Simulation summary

Compound; System; Functional; Remark; Result
Al(CH3)2Cl adsorbed on Al-terminated RuAl(100) precovered with 2.5 Me-amd per nm²; 1.61 nm² cell, Me-amd: N,N'-dimethylacetamidinate; rev-vdW-DF2; -; "net Bader charge on the adsorbate -0.42 e; work function change on adsorption 0.33 eV; highest harmonic wavenumber of the adsorbate 3021 cm-1"
MoHCp(CO)3 adsorbed on Mo(110) precovered with 11.4 H per nm²; simulation cell of 1.75 nm² in the surface plane; rev-vdW-DF2; it may split as it lands; "net Bader charge on the adsorbate -2.86 e; work function change on adsorption -0.55 eV; highest harmonic wavenumber of the adsorbate 3163 cm-1"
acac adsorbed on Al-terminated NiAl(100); acac: acetylacetonate; rev-vdW-DF2; -; "net Bader charge on the adsorbate -3.79 e; work function change on adsorption (one adsorbate per 1.0 nm²) -0.16 eV; highest harmonic wavenumber of the adsorbate 2998 cm-1"
O* on Ru(0001) with 5.9 pre-adsorbed Cl* per nm²; simulation cell of 1.02 nm² in the surface plane; rev-vdW-DF2; -; "net Bader charge on the adsorbate -0.84 e; work function change on adsorption 0.14 eV; highest harmonic wavenumber of the adsorbate 489 cm-1"